Calculations on the Ag–F complex (Ag$_\text{Zn}$–F$_\text{O}$) in wurtzite ZnO (P6$_{3}$mc) (charge +1, spin 1/2, about Cs symmetry, nucleus: Zn with 4 O at 1.95 to 1.99 Å, 3.06 Å from the atom with the most spin, mean of 2 alike) with PBEsol on HSE06 geometries (remark: the isotropic part lacks core polarization) yield a ⁶⁷Zn isotropic hyperfine interaction A$_{iso}$ of -4.98 MHz and a ⁶⁷Zn anisotropic hyperfine constant b (A∥ = a + 2b) of 1.32 MHz.
Calculations on the Li–Sn complex (Li$_\text{Zn}$–Sn$_\text{Ga}$) in InGaZnO$_{4}$ (P2/m) (Ga and Zn ordered in rows, charge +1, spin 1/2, about C1 symmetry, nucleus: Zn with 4 O at 1.92 to 1.97 Å, 2.57 Å from the atom with the most spin) with HSE06 hybrid DFT (remark: the isotropic part lacks core polarization) yield a ⁶⁷Zn isotropic hyperfine interaction A$_{iso}$ of -14.7 MHz and a ⁶⁷Zn anisotropic hyperfine constant b (A∥ = a + 2b) of 1.64 MHz.
Calculations on the S–Zn complex (S$_\text{Si}$–Zn$_\text{Si}$) in diamond cubic Si (charge +1, spin 1/2, about Cs symmetry, nucleus: Zn with 3 Si at 2.34 to 2.41 Å and 1 S at 2.59 Å, part of the defect, 2.41 Å from the atom with the most spin) with PBEsol on HSE06 geometries (remark: probably depends on the cell's size; the isotropic part lacks core polarization) yield a ⁶⁷Zn isotropic hyperfine interaction A$_{iso}$ of -5.43 MHz and a ⁶⁷Zn anisotropic hyperfine constant b (A∥ = a + 2b) of 6.31 MHz.
With PBEsol on HSE06 geometries, we obtain for the Al–Zn complex (Al$_\text{In}$–Zn$_\text{In}$) in bixbyite In$_{2}$O$_{3}$ (Ia-3) (charge 0, spin 1/2, on the In site with 6 O at a mean 2.18 Å and the In site with 6 O at a mean 2.19 Å, about C1 symmetry, nucleus: Zn with 4 O at 2.01 to 2.14 Å, part of the defect, 2.65 Å from the atom with the most spin) (remark: a lower, rearranged state exists; the isotropic part lacks core polarization) a ⁶⁷Zn isotropic hyperfine interaction A$_{iso}$ of -11.6 MHz and a ⁶⁷Zn anisotropic hyperfine constant b (A∥ = a + 2b) of 2.28 MHz.